Computed values

Zr3AgN in Cmcm
functional: r2SCAN meta-GGA
Fermi-level density of states: 0.66 per eV per atom

Cs2TiTe2Se in P-1
functional: HSE06 hybrid DFT
calculated direct gap E_g^dir: 1.67 eV
calculated band gap with SOC: 1.61 eV
calculated smallest same-k valence-to-conduction gap with SOC: 1.61 eV

MgMnGa2 in P4/mmm
functional: r2SCAN meta-GGA
R(450 nm): 66 %
R(550 nm): 67 %
R(633 nm): 67 %
R(650 nm): 67 %

LaInGe2 in P4/mmm
functional: r2SCAN meta-GGA
mean Bader charge on lanthanum atoms: 1.35 e
mean Bader charge on indium atoms: 0.02 e
mean Bader charge on germanium atoms: -0.68 e